First-principles data

At the r2SCAN level, the neutral point defect Cᵢ in Cr₅B₂Ge [I4/mcm, #140] (relative to the pure elements, supercell of 32 atoms) shows a formation energy of 1.74 eV.